First-principles data

Task: estimate the SCAN+rVV10 result for ScVIr6 [P4/mmm] (+2.25% shear strain between [100] and [001]).
Answer: electronic DOS in a window of about ±0.2 eV centered on the Fermi energy 0.706 states/eV per atom